DFT results

Within HSE06 on r2SCAN geometries, borosilicate glass with 4 B per 15 Si and one extra Zn atom (for q = 0, averaged over cells with only the lowest-energy site of each counted) (remark: not checked against measurements; the glass is a bond-switching model) is found to have an E_sol (ref. free Zn atom) of 0.02 eV. Within PBEsol on r2SCAN geometries, interstitial Bi in amorphous Ta₃₆Si₁₄N₅₀ (initially placed in the largest voids and relaxed, averaged over sites) (remark: not checked against measurements; a learned potential made the glass; the glass settled further at some sites) is found to have a solution energy relative to bulk Bi of 1.69 eV. Hafnium-site molybdenum (MoHf) in hafnium(III) nitride (No. 225) was studied in PBEsol on r2SCAN geometries (remark: not checked against measurements), where its heat of solution of molybdenum (references: bulk Mo and bulk Hf) equals 2.85 eV. Niobium-site ruthenium (RuNb) in Nb₄N₃ (No. 139) (lowest-energy inequivalent site) was studied in optB86b-vdW on r2SCAN geometries (remark: not checked against measurements), where its heat of solution of ruthenium (references: bulk Ru and bulk Nb) equals 2.31 eV. Within rev-vdW-DF2 on r2SCAN+rVV10 geometries, one Ar atom in glassy phosphosilicate network of composition Si₃₂P₄O₇₄ with 0.125 P atoms per Si (energetically preferred site in one glass model, centered 3.31 Å from the nearest atom of the unperturbed network, closest approach Ar–O at 3.32 Å) (remark: not checked against measurements; the glass is a bond-switching model) is found to have a solution energy (relative to the free gas, negative if bound) of -0.26 eV. Within rev-vdW-DF2 on r2SCAN+rVV10 geometries, one NH3 molecule in amorphous sp² network of BN (energetically preferred site in one glass model, centered 2.07 Å from the nearest atom of the unperturbed network, closest approach N–B at 1.62 Å) (remark: not checked against measurements; the glass is a bond-switching model; for the intact gas, which may also react with the glass) is found to have a solution energy (relative to the free gas, negative if bound) of -1.42 eV. Within r2SCAN+rVV10 on r2SCAN geometries, interstitial Zn in amorphous Ta₂O₅ (q = +2, midgap Fermi level, mean over the most stable site in each supercell) (remark: not checked against measurements; a learned potential made the glass) is found to have a solution energy relative to bulk Zn of -1.91 eV and an E_sol (ref. free Zn atom) of -3.60 eV. One H2 molecule in a-C:H with 36 at.% H (modeled as C₉₆H₅₄) (lowest-energy site in one cell, centered 2.39 Å from the nearest atom of the pristine glass, shortest H–H contact 2.29 Å) was studied in PBE0-D3(BJ) on r2SCAN+rVV10 geometries (remark: not checked against measurements; the glass is a bond-switching model), where its solution energy (relative to the free gas, negative if bound) equals -0.06 eV. H-free amorphous silicon oxycarbide (9% C) with one extra Ca atom (q = +2, midgap Fermi level, mean over the most stable site in each supercell) was studied in DD-PBE0 on r2SCAN geometries (remark: not checked against measurements; the glass is a bond-switching model), where its E_sol (ref. free Ca atom) equals -4.15 eV. Within PBEsol on r2SCAN geometries, carbon-site zinc (ZnC) in titanium(IV) carbide (No. 225) (Δμ_i ≤ 0 and vacancy E_f ≥ 0 as the only bounds on the rich limits, no limits from other compounds) (remark: not checked against measurements) is found to have a defect formation energy of dissolved Zn, Ti-rich chemical potentials, bulk Zn reference of 2.64 eV and a defect formation energy of dissolved Zn, C-rich chemical potentials, bulk Zn reference of 3.31 eV. an isolated Sn atom dissolved in a-SiOₓ of composition x = 1.5 (q = +1, midgap Fermi level, mean over the most stable site in each supercell) was studied in HSE06 on r2SCAN geometries (remark: not checked against measurements; the glass is a bond-switching model), where its E_sol (ref. free Sn atom) equals -0.20 eV. Within r2SCAN on r2SCAN+rVV10 geometries, one Kr atom in hydrogenated amorphous silicon carbide (a-SiC:H, 42 at.% H, Si₄₀C₄₄H₆₀ cell) (energetically preferred site in one glass model, centered 2.27 Å from the nearest atom of the unperturbed network, closest approach Kr–H at 2.40 Å) (remark: not checked against measurements; the glass is a bond-switching model) is found to have a solution energy (relative to the free gas, negative if bound) of 0.51 eV.